Calculated properties

formula  system  theory  remark  quadrupole coupling C_Q of ⁶⁷Zn [MHz]  field-gradient asymmetry η
amorphous InGaZnO4 with a low mass density of 5.53 g cm⁻³  Zn atom (bonded to 4 O; 3.98 Å from the defect) at an O vacancy holding one H (charge +1; as H on metal; the missing O was bonded to 3 Ga and 1 Zn; nearest metals Ga at 2.1 Å, Zn at 2.2 Å, Ga at 2.4 Å, Ga at 2.5 Å and Ga at 3.1 Å)  r²SCAN  such values missed their lab check; a learned potential made the glass; the structure isn't a minimum in HSE06  -27.1  0.80